Crystal, Symmetry, Theory, Average electron effective mass [m_e]
K2AgYbCl6, "R-3m, rhombohedral", r²SCAN+rVV10, 5.90